DFT results

At the DFT (r2SCAN) level, an O atom (bonded to 2 In, 1 Ga and 1 Zn; 3.04 Å from the defect) at interstitial H (charge -1; as H on metal; nearest metals Zn at 1.6 Å, Ga at 1.8 Å, In at 3.0 Å, Zn at 3.5 Å and In at 3.5 Å) in amorphous In-Ga-Zn-O (In:Ga:Zn = 2:1:2) (remark: not checked against measurements; a learned potential made the glass; usually not the lowest form at this charge; includes a lasting rearrangement of the glass; without the cell's charged background, about 0.2 eV higher per unit of positive charge; with the core hole its sign may differ) shows an O 1s XPS binding energy shift (initial-state approximation) referenced to the mean of all O sites in the defect-free film of -0.44 eV and an initial-state chemical shift of the O 1s XPS binding energy from the same atom's defect-free value of -0.13 eV.
At the optB88-vdW//rev-vdW-DF2 level, Mo(N(CH3)2)2 adsorbed on Mo(321) (remark: the same calculation in rev-vdW-DF2 missed its lab check) shows a formation energy (reference phases: Mo(s), CH4(g), NH3(g), H2(g)) of 1.22 eV.
According to DFT (r2SCAN), an O atom (bonded to 2 Ga and 1 Zn; 2.82 Å from the defect) at interstitial H (charge +1; as a hydroxyl; nearest metals Zn at 2.4 Å, Zn at 2.6 Å, In at 2.7 Å, In at 2.7 Å and In at 2.8 Å) in amorphous In-Ga-Zn oxide (In:Ga:Zn = 2:2:1) (remark: such values missed their lab check; a learned potential made the glass) has a ¹⁷O quadrupole coupling constant (C_Q) of 5.75 MHz and a ηQ of 0.44.
According to r²SCAN+rVV10, RuO4 adsorbed on a full inhibitor layer of 2,2,6,6-tetramethyl-3,5-heptanedione (enol) (bound by Hthd → C11H19O2* + ½ H2; 1.3 per nm²) on clean Cu(111) (cell footprint 1.48 nm²) (remark: not checked against measurements; the inhibitors move aside, over an unknown barrier) has an energy of molecular adsorption, with negative values meaning bound of -4.10 eV.
At the hybrid DFT (HSE06) level, the Mg interstitial in cubic yttrium sesquioxide (remark: a lower state may be missing; this method missed its lab check on levels) shows an emission bandwidth at 300 K for hole capture by a center of charge +1 of 0.68 eV.
At the PBE0-D3(BJ)//ωB97X-D3(BJ) level, the vapor-phase elimination of atomic F from TaF3Cl to give TaF2Cl (remark: not checked against measurements) shows a D_0 of 5.76 eV.
At the rev-vdW-DF2 level, CH3CO* on Si-terminated CoSi2(111) (remark: this method missed its lab check) shows a formation energy w.r.t. CH4(g) + H2O(g) + H2(g) of 1.63 eV.
At the DD-r²SCAN level, the Ir interstitial in low quartz (silicon(IV) oxide) (net magnetization 0 μB (q = -1), 1 μB (q = -2), metastable geometry for q = -2) (remark: one vibration describes it poorly; the carrier changes its orbital on the way; from an extrapolated curve; such barriers missed their lab check, and real ones can be far lower) shows a Marcus electron-capture barrier, q = -1 of 0.21 eV.
According to PBE0-D3(BJ)//ωB97X-D3(BJ), gaseous Si(SiH3)Cl (name: chloro(silyl)silicon) (remark: not checked against measurements) has a vertical electron affinity (VEA) of 1.55 eV, an adiabatic electron affinity Eea of 1.77 eV and an E(neutral) − E(anion) at the anion's equilibrium geometry of 1.95 eV.
According to r²SCAN+rVV10, monoclinic (P21/c) HfO2 where Y and Ti occupy 6.25% and 3.12% of the cation sites and compensating vacancies occupy 1.56% of the O sites (fully relaxed Hf29Y2TiO63 supercell, one special quasi-random structure) has a crystal density of 9.634 g/cm³ and an effective frequency of the polar phonons of 342 cm-1.
According to r²SCAN-D4/SMD//B3LYP-D4, Si–N bond rupture upon H3PO4 attack on the silicon nitride model compound Si(NH2)F2-N(SiH3)2 in aqueous media (plus 3 explicit H2O, etchant conc. 1 M, proceeding associatively) (remark: this method missed its lab check; ωB97M-V's Si-N barriers are far below those from measured etch rates) has an overall free-energy barrier ΔG‡ (25 °C, largest climb from the reactants or any earlier minimum) of 32.3 kJ/mol and a common logarithm of the transition-state theory (TST) rate per bond per second in 1 molar etchant at 25 °C of 7.1.
At the PBE0-D3(BJ)//ωB97X-D3(BJ) level, the gas-phase dissociation tmeda → (CH3)2NCH2CH2N(CH2)CH3 + H (parent molecule: tetramethylethylenediamine) (remark: not checked against measurements) shows a D_0 of 3.70 eV.
According to PBE0-D3(BJ)/SMD//B3LYP-D4, the Si–N bond-breaking reaction between OH⁻ and a cluster mimicking silicon nitride (SiF3-NH2) under aqueous conditions (plus 3 explicit H2O, etchant conc. 1 M, proceeding associatively) (remark: this method missed its lab check) has a G_rel of the 4th intermediate (adduct, 25 °C, separated reactants as reference) of -62.3 kJ/mol, a Gibbs free energy at 25 °C of the fifth transition structure (breaking Si–N bond) referenced to the infinitely separated reactants of -45.0 kJ/mol and a ΔG of the product complex vs. separated reactants (25 °C) of -98.5 kJ/mol.
At the PBE0-D3(BJ)//ωB97X-D3(BJ) level, the gas-phase reaction e + ReS3 → ReS2 + S⁺ + 2e (remark: not checked against measurements) shows an Eth (thermochemical, 0 K) of 15.30 eV.
According to B2GP-PLYP-D3(BJ)//ωB97X-D3(BJ), the gas-phase dissociative electron attachment e⁻ + SiMe3(CF3) → SiMe3⁻ + CF3 (remark: not checked against measurements) has an Eth (thermochemical, 0 K) of 3.16 eV.
According to HSE06 + one-dimensional multiphonon theory, Zn on Ga's site next to interstitial H in InGaZnO4 (P2/m) (with its cations ordered, net spin 1 μB at charge +1 and 0 μB at charge 0) (remark: from an extrapolated curve; near or past the s-wave limit, so it only shows fast capture; such values missed their lab check badly, and real capture can be far faster) has a hole trapping cross-section at 300 K, direct multiphonon mechanism, trap charge 0 before capture of 6.6e-16 cm², a hole trapping cross-section at 150 K, direct multiphonon mechanism, trap charge 0 before capture of 1e-16 cm², a hole trapping cross-section at 450 K, direct multiphonon mechanism, trap charge 0 before capture of 1.5e-15 cm², a nonradiative hole capture coefficient at 300 K, direct multiphonon emission, for a centre initially in charge state 0 of 5.4e-09 cm³/s and an Ea(σp) near 300 K, q = 0 before capture of 0.06 eV.
At the LAK + defect scattering theory level, a Pd-on-Si antisite in dipalladium silicide (P-62m) (crystallographic Si site with multiplicity 2 and Wyckoff letter c) (remark: not checked against measurements; the crystal distorts easily, so it may depend on the cell; may not be converged with the cell's size; a host atom left its site as it relaxed; may depend on the cell's size) shows a Δρ0,avg/c in the dilute limit of 48.4 μΩ cm per at.%.
According to ωB97M-V//r²SCAN+rVV10 with a CCSD(T) cluster correction, the reaction Si2H6(g) + H* → SiH3* + SiH4(g) (exchange with a surface group; the molecule's Si atom gives one of its own H atoms to the leaving group, and takes the surface's) at a surface Si atom on H-covered Si(001)-2×1, strained by −3.0% in its plane (2.22 nm² cell) (remark: not checked against measurements) has a ΔE_ads before reaction (negative if bound) of -0.42 eV, a reaction energy with both reactants and products at infinite separation of -0.33 eV, a reaction energy to the adsorbed product state, referenced to the separated reactants, before desorption of -0.53 eV and an E_des (product) of 0.19 eV.
At the B2GP-PLYP-D3(BJ)//ωB97X-D3(BJ) level, gaseous CCl2BrI (name: bromodichloroiodomethane) (remark: not checked against measurements) shows a vertical electron affinity (VEA) of 0.75 eV and an adiabatic electron affinity Eea of 1.76 eV.
According to r²SCAN+rVV10, pseudomorphic Nb on bare θ-TaN(0001), ending in Ta (remark: this method missed its lab check on wetting; the slab's magnetism may be an artefact) has an incremental formation energy per atom of layer 1 vs. unstrained bulk metal (negative values indicate wetting) of -0.26 eV, a per-atom energy of added monolayer 2 with the unstrained bulk metal as zero of 0.13 eV, a per-atom energy of added monolayer 3 with the unstrained bulk metal as zero of 0.10 eV, a change in surface energy on adding the first monolayer, relative to the bulk metal of -0.57 J/m² and an adsorption energy per atom of the first monolayer, free-atom reference (positive = exothermic) of 7.02 eV.
At the rev-vdW-DF2 level, the carbon-depositing step CNH* → NH* + C* on the (111) face of rhodium (remark: this method missed its lab check) shows an activation energy from the adsorbed reactant of 1.43 eV.
According to hybrid DFT (HSE06), the Ar interstitial in anatase (titanium(IV) oxide) (remark: the carriers may be the host's own; a lower state may be missing; this method missed its lab check) has a lowest thermodynamically stable charge state of 0.00 e.
At the r²SCAN+rVV10 level, the rock-salt phase of Al0.75Sc0.25N containing 12.5 at.% Zn (cation basis) with a compensating N-site vacancy fraction of 4.17% (fully relaxed Al30Sc12Zn6N46 supercell, one special quasi-random structure) shows a mean atomic charge of Al from Bader analysis of 2.52 e, a mean atomic charge of Sc from Bader analysis of 1.89 e, a mean atomic charge of Zn from Bader analysis of 1.08 e and a mean atomic charge of N from Bader analysis of -2.28 e.
At the r²SCAN-D4//PBE0-D3(BJ) level, the gas-phase reaction [AlMeCl2]2 → 2 AlMeCl2 shows a ΔH_298K of dissociation of 129.4 kJ/mol.